Calculated properties

barium cobalt phosphide Ba2Co5P4 (C2/m)
functional: r2SCAN meta-GGA
Ba 5d partial density of states at the Fermi level per eV per Ba atom: 0.26
Co 3d partial density of states at the Fermi level per eV per Co atom: 0.64
P 3p partial density of states at the Fermi level per eV per P atom: 0.23

francium mercury chloride FrHg3Cl7 (C2/m)
functional: r2SCAN+rVV10
electron effective mass m*: 0.50 mₑ

CoPt14Cu intermetallic (Amm2)
functional: r2SCAN meta-GGA
E_f: -0.03 eV atom⁻¹

yttrium iridium indium silicide Y2Ir5InSi2 (P4/mbm)
functional: r2SCAN meta-GGA
average Bader charge of Y: 1.81 e
average Bader charge of Ir: -1.33 e
average Bader charge of In: 0.67 e
average Bader charge of Si: 1.19 e